DFT results

Q: What does PBEsol+DMFT give for the neutral vanadium self-interstitial in V2PtSe6 [#12] (27-atom simulation cell)?
A: The largest persistent d-electron local moment in the paramagnet is 2.203 Bohr magnetons and the maximum short-time (τ = 0) d-shell moment is 2.589 Bohr magnetons.

Q: What does PBEsol+DMFT give for RuLaBa2O6 [#148] (remark: not the ground state)?
A: The largest persistent d-electron local moment in the paramagnet is 2.407 Bohr magnetons and the maximum short-time (τ = 0) d-shell moment is 2.717 Bohr magnetons.

Task: estimate the PBEsol+DMFT result for the Cu4NiPt4(001) surface [#139] (thickness t = 3.7 Å).
Answer: largest persistent d-electron local moment in the paramagnet 0.918 Bohr magnetons and maximum short-time (τ = 0) d-shell moment 1.025 Bohr magnetons

Q: What does PBEsol+DMFT give for a film with its surfaces parallel to the (100) planes of NiPdCaP2 (≈8-Å-thick layer)?
A: The largest persistent d-electron local moment in the paramagnet is 0.087 Bohr magnetons, the maximum short-time (τ = 0) d-shell moment is 0.973 Bohr magnetons and the quasiparticle mass enhancement is 1.202.

Q: What does PBEsol+DMFT give for a neutral Mo vacancy defect (next to 2 S) in ordered W0.25Mo0.75STe [#25] (24-atom simulation cell)?
A: The largest persistent d-electron local moment in the paramagnet is 0.147 Bohr magnetons and the maximum short-time (τ = 0) d-shell moment is 1.782 Bohr magnetons.

Q: What does PBEsol+DMFT give for BiRu2Sc [#225]?
A: The largest persistent d-electron local moment in the paramagnet is 0.000 Bohr magnetons, the maximum short-time (τ = 0) d-shell moment is 1.421 Bohr magnetons and the quasiparticle mass enhancement is 1.139.

Task: estimate the PBEsol+DMFT result for the NiCoV2Si2(11-20) surface [#166] (thickness t = 5.7 Å).
Answer: largest persistent d-electron local moment in the paramagnet 2.326 Bohr magnetons and maximum short-time (τ = 0) d-shell moment 2.849 Bohr magnetons

Q: What does PBEsol+DMFT give for RuSrO3 [#140]?
A: The largest persistent d-electron local moment in the paramagnet is 1.195 Bohr magnetons and the maximum short-time (τ = 0) d-shell moment is 1.843 Bohr magnetons.

Q: What does PBEsol+DMFT give for a Mo dopant on a Zn site in stannite ZnCu2GeS4 [#121] (1 out of 5)?
A: The largest persistent d-electron local moment in the paramagnet is 1.122 Bohr magnetons and the maximum short-time (τ = 0) d-shell moment is 1.886 Bohr magnetons.

Task: estimate the PBEsol+DMFT result for the FeYF6(001) surface [#225] (thickness t = 4.1 Å).
Answer: largest persistent d-electron local moment in the paramagnet 4.797 Bohr magnetons and maximum short-time (τ = 0) d-shell moment 4.816 Bohr magnetons

Q: What does PBEsol+DMFT give for Sc3Fe2RuSi3 [Amm2]?
A: The largest persistent d-electron local moment in the paramagnet is 0.419 Bohr magnetons, the maximum short-time (τ = 0) d-shell moment is 1.762 Bohr magnetons and the quasiparticle mass enhancement is 1.526.

Task: estimate the PBEsol+DMFT result for a neutral Pt-on-Ti antisite in PtTiSTe3 [#156] (24-atom simulation cell).
Answer: largest persistent d-electron local moment in the paramagnet 0.256 Bohr magnetons and maximum short-time (τ = 0) d-shell moment 1.504 Bohr magnetons